First-principles data

Crystal; Space group; Case; Theory; Result
zirconium thallium carbide MAX phase; -; -1.5% biaxial strain in the (11-20) plane; PBEsol; "electronic DOS in a window of about ±0.2 eV centered on the Fermi energy 0.296 states/eV per atom; total energy per atom referenced to zero strain 8.024 meV/atom; average in-plane normal stress (+ tensile, − compressive) -4.477 GPa"
HfMo2; Fd-3m; -; LDA+SOC; electronic DOS in a window of about ±0.2 eV centered on the Fermi energy 0.539 states/eV per atom